{"compound": "ZrAuAl", "space_group": "F-43m", "method": "LDA", "bulk modulus K [GPa]": 137}
{"compound": "HgCd3S2Se2", "space_group": "Pmm2", "method": "PBEsol", "bulk modulus K [GPa]": 56}
{"compound": "Nb5VC6", "space_group": "P-3m1, no. 164", "method": "PBEsol", "bulk modulus K [GPa]": 319}
{"compound": "LuTaN2O", "space_group": "Pmc21, no. 26", "method": "PET-OMat-S (machine-learned potential)", "bulk modulus K [GPa]": 152}
{"compound": "EuScZn4", "space_group": "Pmmm, no. 47", "method": "PBEsol", "bulk modulus K [GPa]": 63}
{"compound": "MgCd2CoO4", "space_group": "R3m, no. 160", "method": "PET-OMat-S (machine-learned potential)", "remark": "not the ground state", "bulk modulus K [GPa]": 102}
{"compound": "ordered Sn0.5Ge0.5Te2", "space_group": "P-42c, no. 112", "method": "PET-OMat-S (machine-learned potential)", "bulk modulus K [GPa]": 15}
{"compound": "MgHgZn2Te3Se", "space_group": "Cm, no. 8", "method": "PBEsol", "bulk modulus K [GPa]": 46}
{"compound": "Pd2NiGe4", "space_group": "R-3m, no. 166", "method": "PBEsol", "bulk modulus K [GPa]": 129}
{"compound": "Hf2SnN", "space_group": "R-3m", "method": "PBEsol", "bulk modulus K [GPa]": 155}
{"compound": "Mg2HgZnTe4", "space_group": "R3m, no. 160", "method": "PET-MAD-S 1.6 (machine-learned potential)", "bulk modulus K [GPa]": 38}
{"compound": "W2Mo2Ge3Si5", "space_group": "P4mm, no. 99", "method": "SevenNet-l3i5 (machine-learned potential)", "bulk modulus K [GPa]": 219}
{"compound": "Ta2VCN2", "space_group": "Ama2, no. 40", "method": "SevenNet-l3i5 (machine-learned potential)", "bulk modulus K [GPa]": 290}
{"compound": "MgScTa", "space_group": "P3m1, no. 156", "method": "HSE12", "bulk modulus K [GPa]": 88}
{"compound": "HgMg5S3Se3", "space_group": "P3m1", "method": "PET-OMat-S+D3(BJ) (machine-learned potential)", "bulk modulus K [GPa]": 53}
{"compound": "Tl2NaIrF6", "space_group": "Fm-3m, no. 225", "method": "PBEsol", "bulk modulus K [GPa]": 51}